Calculated properties

CrPt2Cu (P4/mmm) by LDA => net spin moment 0.00 Bohr magnetons per atom
Mn5Ge2 (C2/c) by BLYP => net spin moment 2.17 Bohr magnetons per atom; vs experimental value: Mn5Ge2 (κ, low-temperature phase): saturation moment per atom 0.14 μB (100 K, N-type ferrimagnet, compensation point 395 K)
Fe7Pd9 (I4/mmm), -0.5% biaxial strain in the (110) plane by HSE06 (remark: not the ground state) => net spin moment 0.26 Bohr magnetons per atom
K6Fe2O5 (Cm), +0.8% uniaxial strain along [001] by PBEsol => net spin moment 0.00 Bohr magnetons per atom
Nb4CrMn3 (P4/mmm) by r2SCAN => net spin moment 0.38 Bohr magnetons per atom
PuPt2 (Fd-3m) by HISS => net spin moment 1.71 Bohr magnetons per atom
Cr2TiTe2Se2 (Cm), -1% uniaxial strain along [100] by SOGGA11 => net spin moment 0.89 Bohr magnetons per atom
C10H2CuF12O4 (P-1), at 2 GPa by LDA => net spin moment 0.03 Bohr magnetons per atom